optB88-vdW//rev-vdW-DF2 gives NHN on Ir(211) (remark: the same calculation in rev-vdW-DF2 missed its lab check) a ΔEf [NH3(g)/H2(g) reference] of 0.84 eV.
HISS gives fluorine substituting for oxygen in amorphous indium gallium zinc oxide (In:Ga:Zn = 1:2:1) (Fermi level at Ec, reference states 1/2 F2 and 1/2 O2, first shell of the O site before defect formation: Zn 1.99 Å, In 2.16 Å, Ga 2.18 Å, In 2.23 Å) (remark: a learned potential made the glass; not checked against measurements; one site in one model; includes a lasting rearrangement of the glass) a defect formation energy E^f[X^q] for q = -1 of -0.44 eV.
HSE06 gives an O2 molecule at an interstitial site in amorphous InGaZnO with an In:Ga:Zn ratio of 3:1:2 (site beside a cavity, triplet O2 when q = 0, no metal–O bond at either end, n-type limit with EF at the CBM, vs. O2 gas) (remark: a learned potential made the glass; not checked against measurements, and a related check on crystals missed; without dispersion; one site in one model; includes a lasting rearrangement of the glass) a defect formation energy E^f[X^q] for q = -2 of -0.29 eV.
DD-PBE0 gives a substitutional fluorine impurity (F_O) in low-density (5.53 g cm⁻³) amorphous InGaZnO4 (original O coordination: 1 Zn at 1.82 Å, 1 Ga at 1.90 Å, 2 In at 2.21 and 2.49 Å, electron chemical potential at the CBM, referred to half a molecule each of F2 and O2) (remark: a learned potential made the glass; not checked against measurements; one site in one model) a defect formation energy E^f[X^q] for q = +1 of 0.43 eV.
optB88-vdW//rev-vdW-DF2 predicts that SiHN(CH3)2 on Mo(110) (remark: the same calculation in rev-vdW-DF2 missed its lab check) has a formation energy referenced to gas-phase CH4, NH3, SiH4 and H2 of -0.52 eV.
rev-vdW-DF2 predicts that cyclo[CCHCHCHCH] adsorbed on Ru(10-15) (remark: this method missed its lab check) has a ΔEf [CH4(g)/H2(g) reference] of 3.63 eV.
RPBE//rev-vdW-DF2 predicts that (CH3)3CN* on Al-terminated Al3Ta(110) (remark: the same calculation in rev-vdW-DF2 missed its lab check) has a formation energy E_f with respect to gaseous CH4, NH3 and H2 of 3.34 eV.
rev-vdW-DF2 gives CH3CCHCCH3 adsorbed on Al-terminated θ-CuAl2(001) precovered with 10.9 O per nm² (1.46 nm² cell) (remark: this method missed its lab check on clean surfaces; the surface itself rearranges; the layer has a lower arrangement that the search missed; may include a further rebuilding of the surface) a ΔEf [CH4(g)/H2(g) reference] of 4.97 eV and a ΔΔE_ads vs. clean surface (positive = weaker binding) of 0.72 eV.
optB88-vdW//rev-vdW-DF2 gives PO* on Al-terminated RuAl(100) (remark: the same calculation in rev-vdW-DF2 missed its lab check) a formation energy E_f with respect to gaseous H2O, PH3 and H2 of -1.71 eV.
HSE06 predicts that interstitial H near the interface of monoclinic HfO2(001) on amorphous SiO2 (1.6 Å into the amorphous SiO2 from interface 1, bonded to 1 O at charge +1, bonded to 1 Si at charge -1, Fermi level at the VBM of monoclinic HfO2, against H2 molecules) (remark: one site in one model; includes a wider rearrangement of the stack; the H stays a proton, with its electrons on the stack's own atoms; not checked against measurements) has an E^f (q = 0) of 1.38 eV.
DD-PBE0 gives nitrogen substituting for oxygen in amorphous indium gallium zinc oxide (In:Ga:Zn = 2:3:1) (n-type limit (EF at the CBM), chemical potentials set by ½N2 and ½O2, original first shell of the O site: Ga at 1.87 Å, In at 2.12 and 2.14 Å) (remark: a learned potential made the glass; not checked against measurements, and a related check on crystals missed; one site in one model) a defect formation energy E^f[X^q] for q = +1 of 5.72 eV and a defect formation energy E^f[X^q] for q = -1 of 3.43 eV.
r2SCAN gives fluorine interstitial (F_i) in a-In-Ga-Zn-O with In:Ga:Zn = 1:3:2 (site occupied as fluoride at defect charge -1, F bound 1.91 Å from Ga and 2.16 Å from Zn, electron chemical potential at the CBM, ½F2 reference state) (remark: a learned potential made the glass; not checked against measurements; one site in one model) a defect formation energy E^f[X^q] for q = -1 of -3.64 eV.
HISS predicts that interstitial oxygen in amorphous indium zinc oxide (In:Zn = 2:1) (at a site where it rests at charge 0 as a peroxide ion, with O bonded to In at 2.26 Å, In at 2.31 Å, In at 2.34 Å, and O bonded to In at 2.22 Å, In at 2.33 Å, Zn at 2.47 Å, Fermi level at the conduction band minimum, against ½O2) (remark: a learned potential made the glass; not checked against measurements, and a related check on crystals missed; one site in one model) has a defect formation energy E^f[X^q] for q = 0 of 0.41 eV and a defect formation energy E^f[X^q] for q = -2 of -1.72 eV.
RPBE//rev-vdW-DF2 gives BF2 on Rh(111) (remark: the same calculation in rev-vdW-DF2 missed its lab check) a formation energy E_f with respect to gaseous HF, BH3 and H2 of -2.90 eV.
optB88-vdW//rev-vdW-DF2 predicts that SiCH3 on W(110) (remark: the same calculation in rev-vdW-DF2 missed its lab check) has a formation energy E_f with respect to gaseous CH4, SiH4 and H2 of -1.42 eV.
RPBE//rev-vdW-DF2 predicts that Mo(NH)F5 adsorbed on Mo/N-terminated β-Mo2N(001) (remark: the same calculation in rev-vdW-DF2 missed its lab check) has a formation energy (reference phases: Mo(s), HF(g), NH3(g), H2(g)) of -3.24 eV.